First-principles data

* Ti₄Mo (P2₁/m, monoclinic), (0 1 0)-oriented surface, d_slab = 8.7 Å: r²SCAN surface energy γ 2.03 J/m^2
* TlSe-type InGaTe2 (I4/mcm), Mn substituting for In, 1 in 8: r²SCAN cell parameter a 8.477 Å, c 6.766 Å, per-atom volume change ΔV/V0 -1.849 %
* Au₂ZnAt₄ (I4̄2m, tetragonal): GGA-PBEsol frequency of the lowest Γ-point optical mode (negative values denote imaginary frequencies) 21.30 cm⁻¹
* La5As4Bi (R-3m): PET-OMat-S (machine-learned potential) C44 45.72 GPa, VRH Poisson's ratio 0.271, polycrystalline longitudinal sound velocity 3.987 km/s, polycrystalline shear wave velocity 2.236 km/s, ΘD (elastic) 235.8 K